At the DFT-r2SCAN level, $\mathrm{S_{i}}$ in Cu3 Ni1 in Pm$\bar{3}$m shows a binding energy of an extra sulfur atom to the host lattice of -1.57 eV, a relaxation volume of one S interstitial of 21.9 Å3 and a S-induced change in net cell magnetic moment (one atom added) of 0.00 Bohr magnetons.

According to derived from r2SCAN, and from the RPA on the lowest face (on RPBE's orbitals, with r2SCAN's relaxation), Al1 C1 N1 Si1 in P3m1 has a Griffith fracture toughness K$_{Ic}$ from the RPA surface energy of 1.438 MPa √m.

At the DFT-r2SCAN level, In3 Sc3 Zr2 in P6$_{3}$/mcm shows a formation energy of -0.39 eV/atom.

According to r2SCAN+rVV10, Sc2Ti2O7 in Fd-3m has an electron effective mass for density of states calculations of 1.29 m₀, a density of states effective mass of holes m$_{dh}$ of 4.92 m₀, a closest approach in energy of the next band to the lowest conduction band in the vicinity of the CBM of 0.37 eV, a lightest principal electron mass of 1.44 m₀, an effective electron mass m$_{n}$* in the direction of largest mass of 1.44 m₀ and an abs(E$_{c}$↑ − E$_{c}$↓) of 0.00 eV.